TlAgI2 in I4/mcm, electrons as charge carriers
functional: HSE06 with spin–orbit coupling
S (600 K, doping 1e+18 cm⁻³): -494 μV/K
S (600 K, doping 1e+19 cm⁻³): -299 μV/K
S (600 K, doping 1e+20 cm⁻³): -126 μV/K